Simulation summary

* AsBrF6Pd (P1): r²SCAN+rVV10 shifted to the HSE06 gap absorption coefficient at 589 nm from direct transitions 33 per μm
* AuCa2Si3Zn4 (P-4m2): r²SCAN Au quadrupolar coupling magnitude 192 MHz, highest pure quadrupole resonance frequency of gold 96.2 MHz
* AuC2La2 (C2/c), 197Au Mössbauer effect: r²SCAN electric quadrupole splitting at the gold nucleus 1.34 mm/s, V_zz at the Au nucleus 11.6 ×10²¹ V/m², gold electric field gradient (EFG) asymmetry parameter 0.74
* BFeNY (P4/nmm): r²SCAN+SOC yttrium orbital moment m_orb for S ∥ c 0.000 μ_B, orbital magnetic moment of yttrium with spins along the a axis -0.004 μ_B, orbital magnetic moment of iron with spins along the a axis 0.035 μ_B
* Ba2V4Te3O18 (C2/c), on the r2SCAN structure: G0W0 from HSE06 calculated VBM–CBM gap 5.04 eV
* Ti3AuC (Cmcm), 197Au Mössbauer spectrum: r²SCAN electric quadrupole splitting at the gold nucleus 2.86 mm/s, V_zz at the Au nucleus 26.0 ×10²¹ V/m², gold electric field gradient (EFG) asymmetry parameter 0.46
* AlF9K3Na2 (P-3m1): r²SCAN D_sw 113 meV Å², micromagnetic exchange constant 0.22 pJ/m
* La2CrSbO7 (Imma): r²SCAN+SOC magnetocrystalline anisotropy K 0.047 MJ/m³, magneto-crystalline anisotropy energy E_MCA 0.043 meV per magnetic atom
* AgMn3O8 (C2/m): r²SCAN paramagnetic Curie–Weiss temperature 48 K
* Cs2IrO4Rb (I-4m2): r²SCAN Ir quadrupolar coupling magnitude 528 MHz, highest pure quadrupole resonance frequency of iridium 264 MHz, oxygen electric field gradient (EFG) asymmetry parameter 0.24
* Sc6AtO12 (R-3): HSE06 calculated VBM–CBM gap 1.30 eV
* ordered K0.5Na0.5O2 (P2/c): r²SCAN magnetization M 0.00 μB/atom
* Ga2MgPt2Zn2 (R-3m): r²SCAN V_zz at the Pt nucleus 11.0 ×10²¹ V/m², platinum electric field gradient (EFG) asymmetry parameter 0.00
* CrMn2Ir (P4/mmm): r²SCAN+SOC magnetocrystalline anisotropy K 0.22 MJ/m³, magneto-crystalline anisotropy energy E_MCA 0.026 meV per magnetic atom
* molybdenum trioxide-II (P2_1/m): r²SCAN+rVV10 rms displacement of Mo along the a axis at 298 K 0.062 angstrom, rms displacement of Mo along the b axis at 298 K 0.057 angstrom, r.m.s. amplitude of thermal vibration of Mo along the c-axis at T = 298 K 0.086 angstrom, rms displacement of O along the a axis at 298 K 0.093 angstrom, rms displacement of O along the b axis at 298 K 0.095 angstrom, r.m.s. amplitude of thermal vibration of O along the c-axis at T = 298 K 0.104 angstrom
* VAuGa2 (P4/mmm): r²SCAN+SOC magnetocrystalline anisotropy K -1.62 MJ/m³, magneto-crystalline anisotropy energy E_MCA -0.62 meV per magnetic atom
* As12BaFe4 skutterudite: r²SCAN mean Ba Bader volume 21.3 Å^3, mean Fe Bader volume 11.5 Å^3, mean As Bader volume 19.1 Å^3
* Au2NRhSr6 (P2_1/c): r²SCAN V_zz at the Au nucleus 8.89 ×10²¹ V/m², gold electric field gradient (EFG) asymmetry parameter 0.73, Au quadrupolar coupling magnitude 118 MHz, highest pure quadrupole resonance frequency of gold 63.7 MHz
* AuBa2S5U (Cmc2_1): r²SCAN+rVV10 average net Bader charge per Ba atom 1.48 e, average net Bader charge per Au atom 0.08 e, average net Bader charge per U atom 2.13 e, average net Bader charge per S atom -1.03 e
* Ca2Cl6Cs3 (I4/mmm): r²SCAN+rVV10 shortest Ca–Cl bond length 2.70 angstrom, shortest Cs–Cl bond length 3.39 angstrom
* IrMg4RuSi2 (P-6m2): r²SCAN V_zz at the Ir nucleus -3.34 ×10²¹ V/m², iridium electric field gradient (EFG) asymmetry parameter 0.00, Ir quadrupolar coupling magnitude 65.9 MHz, highest pure quadrupole resonance frequency of iridium 33.0 MHz
* Ge7Si25 (P1), holes: HSE06+SOC maximum power factor divided by relaxation time at 300 K with a Seebeck coefficient magnitude of at least 100 μV/K 12 ×10¹⁰ W/(m K² s)
* lithium tartrate (C222_1), at 300 K: r²SCAN+rVV10 phonon frequency below which 90% of the heat is carried 158 cm^-1
* GeHg2O4 (Fddd), Sb atom occupying a Ge lattice site: r²SCAN+rVV10 with HSE06 band edges (+1/0) level relative to the valence band maximum 2.24 eV, (+1/0) level's depth below the conduction band minimum 0.04 eV
* CoZnZr2 (P4/mmm): r²SCAN+SOC magnetocrystalline anisotropy K 0.072 MJ/m³, magneto-crystalline anisotropy energy E_MCA 0.031 meV per magnetic atom
* CuMgVO4 (Cmcm), Cu on Mg's site, in the growth that favours it most: r²SCAN with HSE06 band edges energy of defect formation with the Fermi level at the gap centre 0.12 eV
* AuBaPtSb2 (P2_1/m): r²SCAN+rVV10 V_zz at the Pt nucleus -8.24 ×10²¹ V/m², platinum electric field gradient (EFG) asymmetry parameter 1
* SrWMnP2 (I-4m2): r²SCAN+SOC orbital moment μ_L of Mn with magnetisation parallel to [110] 0.041 μ_B, orbital moment μ_L of P with magnetisation parallel to [110] 0.002 μ_B
* Fe4Pd5Pt4 (I4/m): r²SCAN+SOC magnetocrystalline anisotropy K 1.21 MJ/m³, magneto-crystalline anisotropy energy E_MCA 0.35 meV per magnetic atom, magnetocrystalline anisotropy field μ₀H_A 2.9 T, dimensionless magnetic hardness (κ) 1.17, theoretical maximum energy product 223 kJ/m³
* AlBa3F9 (Pnma), Ti atom occupying an Al lattice site: r²SCAN with HSE06 band edges (+1/0) level relative to the valence band maximum 4.94 eV, (+1/0) level's depth below the conduction band minimum 4.01 eV, (0/-1) level relative to the valence band maximum 6.93 eV, (0/-1) level's depth below the conduction band minimum 2.02 eV, (-1/-2) level relative to the valence band maximum 8.01 eV, (-1/-2) level's depth below the conduction band minimum 0.94 eV
* CoCuIrTa (F-43m), 193Ir Mössbauer effect: r²SCAN electric quadrupole splitting at the iridium nucleus -0.32 mm/s, V_zz at the Ir nucleus -2.07 ×10²¹ V/m², iridium electric field gradient (EFG) asymmetry parameter 0.00
* CN3Sn4Zr8 (P-3m1): r²SCAN ħω of the lowest plasmon 14.75 eV, spectral extent of optical hyperbolicity 0.00 eV